DFT results

When a free-standing (100) slab of nonpolar orthorhombic (Pbcn) ZrO₂ with 6 cation layers (indexed on a 5.0 × 5.6 × 5.2 Å cell, bare) is calculated with LDA on r2SCAN+rVV10 geometries (remark: not checked against measurements; the Pbcn crystal isn't quite a minimum; it may have no barrier to the lower form; only metastable), the absolute difference in E_vac between the top and bottom surfaces is 0.00 eV. We ran PBEsol on r2SCAN+rVV10 geometries on a t-Hf₀.₅Zr₀.₅O₂ (112) slab in vacuum (P42/nmc, 8 cation layers) (indexed on a 3.6 × 3.6 × 5.2 Å cell, Hf and Zr in alternate planes, at -1.5% biaxial strain, bare) (remark: not checked against measurements) and found that its absolute difference in E_vac between the top and bottom surfaces is 0.00 eV.